DFT results

Within PBEsol ΔSCF on r2SCAN+rVV10 geometries, a C atom (in C11H18OTi; bonded to 3 H and O) of the adsorbed product of the step O-H* + O-Ti(C5Me5)(OMe)2* → (O)2Ti(C5Me5)(OMe)* + MeOH (earlier: Ti(C5Me5)(OMe)3 binds at O-H and loses OMe as MeOH) on hydroxylated anatase TiO2(001), with 4.7 terminal OH per nm² (coverage 0.78 per nm²) (remark: not checked against measurements; the real surface's full reconstruction is left out; the product may have lower forms) is found to have a core-level C 1s binding-energy shift (relative to C bonded to 3 H and O in gaseous Ti(C5Me5)(OMe)3) of 0.30 eV. Within r2SCAN molecular dynamics, the recoil ejection of AlCl from the surface of initially bare Al(100), then modified (added Cl: 3.1 per nm²) (kick along the outward normal to the group fragment of 1 Al and 1 Cl as a whole with ligands that it shared with its neighbours, which has 6 Al-Al and 1 Cl-Al bonds to the surface and whose Al lies 3.98 Å below the highest atom, 1.27 nm² cell at 0 K, one trajectory after a recoil of 4.351 eV) is found to have a greatest force pulling the fragment of 1 Al and 1 Cl back of 1.71 eV/Å, a rise of the fragment of 1 Al and 1 Cl at the greatest force of 0.98 Å, an angle of its flight from the normal (as the fragment of 1 Al and 1 Cl comes clear) of 36 degrees, a kinetic energy of its lateral motion (as the fragment of 1 Al and 1 Cl comes clear) of 0.14 eV, a kinetic energy of its rotation and vibration (as the fragment of 1 Al and 1 Cl comes clear) of 0.04 eV and a kinetic energy of the slab (as the fragment of 1 Al and 1 Cl comes clear) of 0.86 eV.